compound	system	method	remark	quadrupole coupling C_Q of ¹⁷O [MHz]
InGaZnO4 (amorphous)	O atom (bonded to 1 In, 2 Ga and 1 Zn; 2.61 Å from the defect) at interstitial H (charge -1; as H on metal; nearest metals Zn at 1.7 Å, In at 1.9 Å, Zn at 2.4 Å, In at 3.1 Å and Ga at 3.5 Å)	LAK on r²SCAN geometries	such values missed their lab check; a learned potential made the glass; usually not the lowest form at this charge; the sign means little, as η is near 1	2.35